First-principles data

compound & symmetry & system & theory & remark & energy of formation [eV] \\
\hline
BiSb3Se2Te4 & Cm & neutral antisite Sb on the Te sublattice (site 2 of 4), 30-atom cell, μi = μi(pure element) & PBE+D3 & doubtful: it includes the strain energy of another functional's geometry & 0.78 \\
GeSb2Se4 & - & neutral antisite Ge on the Se sublattice (site 4 of 4) in a sheet, 28-atom cell, μi = μi(pure element) & DFT (LDA) & doubtful: it includes the strain energy of another functional's geometry & 1.48 \\
MoSSe & P-6m2 & neutral Li interstitial defect, 36-atom cell, μi = μi(pure element) & PBE+D3(BJ) & doubtful & -1.14 \\
Ge3Si3N8 & P-6 & neutral antisite Si on the Ge sublattice, 28-atom cell, μi = μi(pure element) & DFT (LDA) & doubtful: it includes the strain energy of another functional's geometry & -2.11 \\
SiGe & P3m1 & neutral Ge vacancy (next to 4 Ge), 24-atom cell, Ge-rich & PET-OMat-S (machine-learned potential) & - & 2.38 \\
YTaO4 & P21 & neutral Y vacancy, 24-atom cell, from the pure elements & PET-OMat-S (machine-learned potential) & - & 12.12 \\
Cd3SeTe2 & P3m1 & neutral Se vacancy, 24-atom cell, from the pure elements & revPBE & doubtful: it includes the strain energy of another functional's geometry & 2.29 \\
B1 ZrN & - & neutral O interstitial defect, 32-atom cell, N-rich growth conditions & DFT-PBE & - & -0.13 \\
W2C & P-31m & neutral H interstitial defect, 27-atom cell, W-rich growth conditions & SCAN & doubtful: it includes the strain energy of another functional's geometry & 0.56 \\
Zr2As3P & Pm & neutral P-site vacancy (7-fold site), 24-atom cell, μi = μi(pure element) & DFT-PBE & - & 2.48 \\
MgAlInTiN4 & P3m1 & neutral N-site vacancy (next to 1 Al, 1 In and 3 Mg), 32-atom cell, μi = μi(pure element) & DFT-PBEsol & - & 1.71 \\
SnSi3CGe3 & Pmm2 & neutral Si-on-Sn antisite, 32-atom cell, from the pure elements & LAK & doubtful: it includes the strain energy of another functional's geometry & -1.00 \\
Ta2NbN3 & P-6m2 & neutral antisite Nb on the Ta sublattice, 24-atom cell, μi = μi(pure element) & vdW-DF-cx & doubtful: it includes the strain energy of another functional's geometry & -0.01 \\
SrMg2FeH8 & P-3m1 & neutral Li interstitial defect, 36-atom cell, μi = μi(pure element) & MACE-MPA-0 (machine-learned potential) & - & 0.27 \\
Al2TeSe & R3m & neutral Al interstitial, 28-atom cell, from the pure elements & PET-OMat-S+D3(BJ) (machine-learned potential) & - & 1.31 \\
InGaAl2O6 & R3 & neutral Al-site vacancy (site 1 of 2), 40-atom cell, μi = μi(pure element) & PET-OMat-S (machine-learned potential) & - & 11.34 \\
Li2TaNbO6 & R3 & neutral O-site vacancy (site 2 of 2), 40-atom cell, μi = μi(pure element) & DFT-PBE & - & 6.11 \\
LaPdGa6 & P4/mmm & neutral Pd-site vacancy, 32-atom cell, μi = μi(pure element) & SevenNet-l3i5 (machine-learned potential) & - & 1.71 \\
BiSbSeTe2 & R3m & neutral antisite Bi on the Sb sublattice, (0001) biaxial strain ε = +2.4%, 35-atom cell, relative to the pure elements & PBE+D3(BJ) & - & -0.33 \\
Mo2SeTe3 & P3m1 & neutral antisite Se on the Mo sublattice (next to 3 Se and 3 Te), 24-atom cell, μi = μi(pure element) & PBE+D2 & doubtful: it includes the strain energy of another functional's geometry & 3.98 \\
2H-WSe2 & P63/mmc & neutral H interstitial defect, 24-atom cell, W-rich growth conditions & SevenNet-0+D3(BJ) (machine-learned potential) & - & 0.96 \\
Cd2Sn3O8 & C2/m & neutral antisite Sn on the Cd sublattice, 26-atom cell, μi = μi(pure element) & DFT-PBE & - & 0.26 \\
Si2GeSn & P3m1 & neutral H interstitial defect, 32-atom cell, μi = μi(pure element) & DFT-r2SCAN & - & 1.14 \\
Sn2Si3C4Ge & Cm & neutral Kr interstitial defect, 30-atom cell, μi = μi(pure element) & AM05 & doubtful: it includes the strain energy of another functional's geometry & 5.52 \\